compound & space group & system & functional & remark & result \\
\hline
Pd5Al6 & C2/m & - & DFT (r2SCAN) & - & DOS within ~0.4 eV of E_F 0.298 states/eV per atom \\
AuIn4Pd5 & P4/mmm & neutral Pd(Au), 40-atom cell & DFT (r2SCAN) & - & DOS within ~0.4 eV of E_F 0.318 states/eV per atom \\
GeRhZr4 & I422 & Sb(Ge), 1 in 4 & DFT-PBEsol & - & DOS within ~0.4 eV of E_F 0.994 states/eV per atom \\
hexagonal magnesium diboride & - & Ni(Mg), 1 in 8 & DFT (r2SCAN) & - & DOS within ~0.4 eV of E_F 0.218 states/eV per atom \\
Nb2ReS8Ta & Imm2 & Se(S) (site 3 of 4), 1 in 16 & HSE06+D3(BJ) & doubtful: the cells may differ in a second way, such as a distortion that only some of them made, so their differences needn't come from the stated change & DOS within ~0.4 eV of E_F 0.260 states/eV per atom \\
Ag3Cd3Mg2 & P-6m2 & - & DFT (r2SCAN) & doubtful & DOS within ~0.4 eV of E_F 0.272 states/eV per atom \\
Al7Au & Fm-3m & - & r2SCAN-L & doubtful & DOS within ~0.4 eV of E_F 0.353 states/eV per atom \\
In5Ti2 & P4/mbm & Tl(In) (site 1 of 2), 1 in 20 & DFT (LDA) & - & DOS within ~0.4 eV of E_F 0.694 states/eV per atom \\
HfNi4Ti & F-43m & Co(Ni), 1 in 16 & DFT (LDA) & - & DOS within ~0.4 eV of E_F 1.159 states/eV per atom \\
EuO6Ta2 & P4/mmm & neutral Li(i), 36-atom cell & DFT (r2SCAN) & - & DOS within ~0.4 eV of E_F 0.714 states/eV per atom; DOS spin polarization near E_F 80.96 %; cell spin magnetic moment 27.7 μB; maximum spin magnetic moment on a single atom 6.769 μB \\
GaGeSb & P-3m1 & neutral V(Sb), 24-atom cell & hybrid DFT (HSE06) & - & DOS within ~0.4 eV of E_F 0.115 states/eV per atom \\
SnS (tin(II) sulfide) & Amm2 & - & HSEsol & - & DOS within ~0.4 eV of E_F 0.034 states/eV per atom \\
fluorite-type platinum dialuminide & Fm-3m & Mg(Pt), 1 in 8 & SOGGA & - & DOS within ~0.4 eV of E_F 0.391 states/eV per atom \\
β1-AlCu3 & Fm-3m & Pd(Al), 1 in 8 & r2SCAN+rVV10 & - & DOS within ~0.4 eV of E_F 0.259 states/eV per atom \\
Rh3Ta2 & Fdd2 & neutral O(i), 30-atom cell & SOGGA & - & DOS within ~0.4 eV of E_F 0.630 states/eV per atom \\
AuNiSb10Sn8 & Cmmm & - & vdW-DF2 & - & DOS within ~0.4 eV of E_F 0.564 states/eV per atom \\